DFT results

## the reaction SiH2Cl2* → SiH2Cl* + Cl* on Rh(100)
harmonic transition-state theory on rev-vdW-DF2 results
remark: this method missed its lab check on barriers; it probably has a faster way to split; no saddle was found on the path; a reactant or product has no intact minimum; further bonds break past the saddle
log10 of the reaction probability per gas-surface collision at 300 °C: 0.0

## monoclinic HfO₂ (No. 14), hafnium-site indium next to hafnium-site titanium, charge 0, spin 1/2, about C1 symmetry, nucleus: Hf with 7 O at 2.03 to 2.24 Å, 3.94 Å from the atom with the most spin
DD-PBE0 on HSE06 geometries results
remark: hardly checked against measurements for such a metal; a lower, rearranged state exists; the isotropic part lacks core polarization
isotropic hyperfine coupling constant of ¹⁷⁷Hf: -2.00 MHz
dipolar ¹⁷⁷Hf hyperfine coupling constant T (A∥ = a_iso + 2T): -0.05 MHz

## 4H-SiC (P63mc), As on Si's site next to a vacancy of Si, in its lowest form at each charge
DD-r²SCAN results
remark: the spin is unsure; not checked against measurements
lowest principal value of the force dipole tensor at defect charge q = -1, Fermi level at the top of the valence band (positive when it dilates the crystal): 4.3 eV
middle of the three eigenvalues of the elastic dipole P, charge state q = -1, Fermi level pinned at the VBM, P > 0 for expansion: 5.7 eV
largest eigenvalue of the defect force-dipole tensor at charge -1, with the Fermi level at the valence band edge (positive when the defect expands the lattice): 11.6 eV

## AlN, aluminum-site hafnium next to a nitrogen interstitial, charge -2, atom: Hf with 5 N at 2.07 to 2.12 Å, part of the defect
r²SCAN ΔSCF results
remark: such values missed their lab check, which had only other elements; the frozen core may make Hf's shifts 10 to 20% too large
Hf 4f binding energy minus that of hafnium substituting for aluminum in charge state +1: -2.36 eV
Hf 4f BE shift due to initial-state effects, relative to the Hf-on-Al defect at q = +1: -2.22 eV
final-state contribution to the Hf 4f core-level shift relative to Hf on the Al site in charge state +1: -0.14 eV

## bilayer of ZrSSe (S-Zr-Se from the bottom) on ZrSSe (Se-Zr-S from the bottom) midway between AcB CaB and AcB AbC stacking, sites lettered from the bottom, anions in capitals
DFT (LDA) results
remark: not checked against measurements
energy relative to AcB CaB stacking: 10.07 meV per unit cell
interlayer distance between facing atomic planes: 2.940 Å

## short-circuited NiSi₂(110)/HfO₂(001)/NiSi₂(110) capacitor with a ferroelectric Pca2_1 film, 8 cation planes thick, fluorite-type NiSi2 strained to fit the film, abrupt single-domain model, polarization counted from cubic fluorite, polarized from bottom to top, with one O moved from the film's outermost layer into the electrode at the top interface, one per 79 Å², neutral cell
r²SCAN+rVV10 results
remark: this method missed its lab check; includes a change in the film far from the defect
energy cost of moving the O atom from the film into the electrode: 3.33 eV

## non-crystalline Ga-Zn oxide of metal composition Ga:Zn = 1:1, O atom (bonded to 1 Ga and 2 Zn; 3.47 Å from the defect) at an O vacancy (charge 0; the missing O was bonded to 4 Zn; nearest metals Zn at 1.8 Å, Zn at 1.8 Å, Zn at 1.9 Å, Zn at 3.0 Å and Ga at 3.3 Å)
LAK on r²SCAN geometries results
remark: such values missed their lab check; a learned potential made the glass
NQCC C_Q for ¹⁷O: 3.44 MHz

## aqueous cleavage of the Si-H bond of SiH₃-H by HF₂⁻ with NH₄⁺, 3 further explicit waters, etchant at 1 mol/L, its parts already together, associative path
r²SCAN-D4/SMD//B3LYP-D4 results
remark: this method missed its lab check
Gibbs free energy of activation ΔG‡ at 25 °C for the greatest climb from the reactants or any previously reached minimum: 67.1 kJ mol⁻¹
lg(k/s⁻¹) per bond from Eyring theory at 25 °C and c(preassociated etchant) = 1 mol/L: 1.0

## ordered Hf₀.₅Zr₀.₅O₂ (No. 7), hafnium-site gallium next to hafnium-site tungsten, polar orthorhombic phase, Hf and Zr in alternate (001) planes, charge -1, spin 1, about C1 symmetry, nucleus: Hf with 7 O at 2.04 to 2.26 Å, 3.53 Å from the atom with the most spin
hybrid DFT (HSE06) results
remark: hardly checked against measurements for such a metal; the isotropic part lacks core polarization
¹⁷⁷Hf principal hyperfine coupling constant (smallest in magnitude): 4.03 MHz
hafnium-177 hyperfine interaction tensor eigenvalue with the middle absolute value: 4.22 MHz
largest-magnitude principal value of the ¹⁷⁷Hf hyperfine tensor: 4.92 MHz

## amorphous In-Ga-Zn oxide (In:Ga:Zn = 1:1:4), O atom (bonded to 2 Ga and 2 Zn; 3.85 Å from the defect) at interstitial H (charge -1; as a hydroxyl; nearest metals Zn at 2.3 Å, Zn at 2.5 Å, Zn at 2.5 Å, Zn at 2.6 Å and Ga at 2.9 Å)
DFT (r2SCAN) results
remark: not checked against measurements; a learned potential made the glass; it may ionize in a larger cell; metals trap two of the electrons, and in HSE06 such forms are almost never as stable as charge +1; includes a lasting rearrangement of the glass; without the cell's charged background, about 0.2 eV higher per unit of positive charge; with the core hole its sign may differ
initial-state ΔBE(O 1s) vs. the O mean in the defect-free film: 1.08 eV
initial-state oxygen 1s core-electron binding energy minus that of the same atom without the defect: -0.02 eV

## GaF₃ in its bulk form (R-3c), etch reaction GaF3(s) + 2 CH3CN(g) → GaF3(CH3CN)2(g)
RPBE//r²SCAN+rVV10 results
remark: only r2SCAN+rVV10 has a lab check's verdict
net reaction energy per atom removed: 0.13 eV

## Sc in place of one Si atom in the top plane of the Si-terminated tetragonal WSi2(112) surface
rev-vdW-DF2 results
remark: this method missed its lab check on pure metals
energy to replace one silicon atom with scandium using the elemental solids as reservoirs: -1.07 eV
segregation energy E_seg with respect to the same type of site at a depth of 4.4 Å (negative if this site is favoured): -1.99 eV

## amorphous In-Ga-Zn oxide (In:Ga:Zn = 1:3:6), O atom (bonded to 1 In, 1 Ga and 1 Zn; 1.71 Å from the defect) at an O vacancy holding two H (charge +2; as one H on metal and a hydroxyl; the missing O was bonded to 4 Zn; nearest metals Zn at 1.8 Å, Zn at 2.1 Å, Zn at 2.7 Å, Zn at 2.9 Å and Ga at 3.5 Å)
DFT (r2SCAN) results
remark: not checked against measurements; a learned potential made the glass; without the cell's charged background, about 0.2 eV higher per unit of positive charge; with the core hole its sign may differ
initial-state ΔBE(O 1s) vs. the O mean in the defect-free film: 0.27 eV
initial-state oxygen 1s core-electron binding energy minus that of the same atom without the defect: 0.51 eV

## SiHCl3 adsorbed on Si-terminated PtSi(011) (axes b < a < c) precovered with 3.8 PF3 per nm², 1.58 nm² cell
RPBE//rev-vdW-DF2 results
remark: the same calculation in rev-vdW-DF2 missed its lab check on clean surfaces; the layer has a lower arrangement that the search missed
binding energy to the surface (negative if bound): 0.69 eV
adsorption energy difference from the bare surface (positive if weaker): 0.46 eV

## monoclinic ZrO₂, zirconium-site niobium next to an oxygen vacancy defect, charge +2, spin 1/2, on the O site with 3 Zr at a mean 2.09 Å, about C1 symmetry, nucleus: Zr with 6 O at 2.04 to 2.24 Å, 3.57 Å from the atom with the most spin
DD-PBE0 on HSE06 geometries results
atomic spin population (Voronoi partitioning): 0.051 electrons

## reaction Mo(CH2CHCH2)Cp(CO)2* + O* → Mo(CH2CHCH2)Cp(CO)* + CO2* on Mo(110) precovered with 4.6 O per nm², 1.75 nm² cell
r²SCAN+rVV10//rev-vdW-DF2 results
remark: the same calculation in rev-vdW-DF2 missed its lab check on clean surfaces' barriers; the barrier may be too high, as the path starts above the reactants' lowest state
reaction barrier referenced to the separately adsorbed reactants: 2.73 eV